stannite SnHgCu2Se4 [I-42m], substitutional Rh on the Cu site, sublattice concentration 1/8 by HSE06 hybrid DFT (remark: doubtful: the moment doesn't fit the electron count, so bands are partly filled on this k-mesh) -> theoretical highest occupied to lowest unoccupied eigenvalue gap 0.000 eV, net spin magnetic moment per cell 2.25 μ_B, max. atomic spin moment m_s 1.373 μ_B